First-principles data

Compound & Symmetry & Theory & Result \\
\hline
BaBr6LaLi & P-31c, No. 163 & r²SCAN+rVV10 & average volume of lithium atoms by Bader partitioning 4.0 Å3; average volume of barium atoms by Bader partitioning 28.9 Å3; average volume of lanthanum atoms by Bader partitioning 21.7 Å3; average volume of bromine atoms by Bader partitioning 43.0 Å3 \\
GaMg3Pd4 & I4/mmm, No. 139 & r²SCAN & average volume of magnesium atoms by Bader partitioning 5.4 Å3; average volume of palladium atoms by Bader partitioning 23.1 Å3; average volume of gallium atoms by Bader partitioning 13.6 Å3 \\
Ta2Fe5AlB2 & P4/mbm & r²SCAN & average volume of tantalum atoms by Bader partitioning 12.4 Å3; average volume of iron atoms by Bader partitioning 12.3 Å3; average volume of aluminum atoms by Bader partitioning 5.5 Å3; average volume of boron atoms by Bader partitioning 7.9 Å3 \\
AgAuCaSc & P4mm, No. 99 & r²SCAN & average volume of calcium atoms by Bader partitioning 14.6 Å3; average volume of scandium atoms by Bader partitioning 11.5 Å3; average volume of silver atoms by Bader partitioning 30.1 Å3; average volume of gold atoms by Bader partitioning 31.3 Å3 \\